Calculated properties

Mn2InTaO6 in R3, at 600 K | r2SCAN+U | lattice thermal conductivity κL: 2.8 W m-1 K-1 | isotopically pure lattice thermal conductivity: 2.8 W m-1 K-1 | lattice thermal conductivity κL for 100 nm grains: 2.3 W m-1 K-1 | thermal diffusivity α (lattice only): 0.87 mm²/s | volumetric heat capacity at constant volume: 3.26 MJ/(m³ K) | anharmonic phonon linewidth as a percentage of phonon frequency (weighted by heat capacity): 6.8
CoSnS in P21/c, 300 K | r2SCAN | lattice thermal conductivity κL: 12 W m-1 K-1 | isotopically pure lattice thermal conductivity: 12 W m-1 K-1 | lattice thermal conductivity κL for 100 nm grains: 5.2 W m-1 K-1 | thermal diffusivity α (lattice only): 5.4 mm²/s | volumetric heat capacity at constant volume: 2.25 MJ/(m³ K) | anharmonic phonon linewidth as a percentage of phonon frequency (weighted by heat capacity): 0.78
ZnBeTe2 in Pmn21, 600 K | r2SCAN+rVV10 | lattice thermal conductivity along the a axis: 8.7 W m-1 K-1 | lattice thermal conductivity along [010]: 6.7 W m-1 K-1 | κ_lat (c axis): 7.0 W m-1 K-1
La4Si2O7S3 in I41/amd, 300 K | r2SCAN | lattice thermal conductivity κL: 1.8 W m-1 K-1 | isotopically pure lattice thermal conductivity: 1.8 W m-1 K-1 | lattice thermal conductivity κL for 100 nm grains: 1.4 W m-1 K-1 | thermal diffusivity α (lattice only): 0.91 mm²/s | volumetric heat capacity at constant volume: 1.93 MJ/(m³ K) | anharmonic phonon linewidth as a percentage of phonon frequency (weighted by heat capacity): 2.3
BaCaGaF7 in P2/c, 300 K | r2SCAN | lattice thermal conductivity κL: 1.2 W m-1 K-1 | isotopically pure lattice thermal conductivity: 1.3 W m-1 K-1 | lattice thermal conductivity κL for 100 nm grains: 1.1 W m-1 K-1 | thermal diffusivity α (lattice only): 0.49 mm²/s | volumetric heat capacity at constant volume: 2.56 MJ/(m³ K) | anharmonic phonon linewidth as a percentage of phonon frequency (weighted by heat capacity): 4.6
AgCrZrS4 in Imma, 600 K | r2SCAN | lattice thermal conductivity along the a axis: 1.3 W m-1 K-1 | lattice thermal conductivity along [010]: 1.4 W m-1 K-1 | κ_lat (c axis): 0.88 W m-1 K-1
gamma-FeO(OH) in Cmc21, 300 K | r2SCAN+U+rVV10 | lattice thermal conductivity along the a axis: 26 W m-1 K-1 | lattice thermal conductivity along [010]: 6.7 W m-1 K-1 | κ_lat (c axis): 24 W m-1 K-1; vs measured: FeO(OH) (goethite, Pnma): thermal conductivity = 2.91 W/(m K) (polycrystal, 298 K)
LaZnInS3 in Pnma, 300 K | r2SCAN | lattice thermal conductivity κL: 0.68 W m-1 K-1 | isotopically pure lattice thermal conductivity: 0.68 W m-1 K-1 | lattice thermal conductivity κL for 100 nm grains: 0.59 W m-1 K-1 | thermal diffusivity α (lattice only): 0.42 mm²/s | volumetric heat capacity at constant volume: 1.61 MJ/(m³ K) | anharmonic phonon linewidth as a percentage of phonon frequency (weighted by heat capacity): 5.8
La4N2Te3 in C2/m, 300 K | r2SCAN+rVV10 | lattice thermal conductivity κL: 2.0 W m-1 K-1 | isotopically pure lattice thermal conductivity: 2.0 W m-1 K-1 | lattice thermal conductivity κL for 100 nm grains: 1.6 W m-1 K-1 | thermal diffusivity α (lattice only): 1.5 mm²/s | volumetric heat capacity at constant volume: 1.33 MJ/(m³ K) | anharmonic phonon linewidth as a percentage of phonon frequency (weighted by heat capacity): 1.6
Zr2O(AsO4)2 in Cmce, 300 K | r2SCAN | lattice thermal conductivity along the a axis: 3.8 W m-1 K-1 | lattice thermal conductivity along [010]: 3.4 W m-1 K-1 | κ_lat (c axis): 3.0 W m-1 K-1
BaPr2ZnO5 in I4/mcm, 600 K | r2SCAN | lattice thermal conductivity κL: 1.7 W m-1 K-1 | isotopically pure lattice thermal conductivity: 1.7 W m-1 K-1 | lattice thermal conductivity κL for 100 nm grains: 1.5 W m-1 K-1 | thermal diffusivity α (lattice only): 0.65 mm²/s | volumetric heat capacity at constant volume: 2.64 MJ/(m³ K) | anharmonic phonon linewidth as a percentage of phonon frequency (weighted by heat capacity): 7.9
MgGa2SnAs4 in I-42m, at 600 K | r2SCAN+rVV10 | lattice thermal conductivity along the a axis: 7.3 W m-1 K-1 | lattice thermal conductivity along [010]: 7.3 W m-1 K-1 | κ_lat (c axis): 6.9 W m-1 K-1
SrGeSeO6 in P312, 600 K | r2SCAN | lattice thermal conductivity along the a axis: 6.4 W m-1 K-1 | lattice thermal conductivity along [010]: 6.4 W m-1 K-1 | κ_lat (c axis): 3.2 W m-1 K-1
Mn2PS6 in P-31m, 300 K | r2SCAN+rVV10 | lattice thermal conductivity κL: 34 W m-1 K-1 | isotopically pure lattice thermal conductivity: 34 W m-1 K-1 | lattice thermal conductivity κL for 100 nm grains: 19 W m-1 K-1 | thermal diffusivity α (lattice only): 17 mm²/s | volumetric heat capacity at constant volume: 1.99 MJ/(m³ K) | anharmonic phonon linewidth as a percentage of phonon frequency (weighted by heat capacity): 0.38
GaOCl in Pmmn, 600 K | r2SCAN+rVV10 | lattice thermal conductivity κL: 4.4 W m-1 K-1 | isotopically pure lattice thermal conductivity: 4.4 W m-1 K-1 | lattice thermal conductivity κL for 100 nm grains: 3.2 W m-1 K-1 | thermal diffusivity α (lattice only): 1.8 mm²/s | volumetric heat capacity at constant volume: 2.47 MJ/(m³ K) | anharmonic phonon linewidth as a percentage of phonon frequency (weighted by heat capacity): 7.9
SrCa3S4 in Cmmm, at 300 K | r2SCAN | lattice thermal conductivity κL: 10 W m-1 K-1 | isotopically pure lattice thermal conductivity: 11 W m-1 K-1 | lattice thermal conductivity κL for 100 nm grains: 6.0 W m-1 K-1 | thermal diffusivity α (lattice only): 6.6 mm²/s | volumetric heat capacity at constant volume: 1.59 MJ/(m³ K) | anharmonic phonon linewidth as a percentage of phonon frequency (weighted by heat capacity): 0.85